At the r2SCAN+rVV10 level, a vacuum-separated HfO2 (111) slab containing 6 cation planes and constructed from the non-centrosymmetric orthorhombic structure (space group Pca2_1) (polar axis c, 1 OH⁻ on the positive face and 1 H⁺ on the negative face, with 2 Y for Hf and 1 O vacancy per 45 Å² cell, dopants in the outermost cation layer at the negative face) (remark: this method missed its lab check; includes a lasting rearrangement of the host) shows a segregation energy relative to the middle of the film (negative = favorable) of -0.899 eV per Y.

At the r2SCAN level, a Zn atom (bonded to 4 O; 2.37 Å from the defect) at interstitial H (charge -1; as a hydroxyl; nearest metals Zn at 2.4 Å, Zn at 2.5 Å, Ga at 2.9 Å, Ga at 3.2 Å and In at 3.3 Å) in amorphous In-Ga-Zn oxide (In:Ga:Zn = 3:1:2) (remark: such values missed their lab check; a learned potential made the glass; it may ionize in a larger cell; metals trap two of the electrons, and in HSE06 such forms are almost never as stable as charge +1; includes a lasting rearrangement of the glass) shows a ⁶⁷Zn C_Q of 37.3 MHz and a quadrupolar asymmetry of 0.56.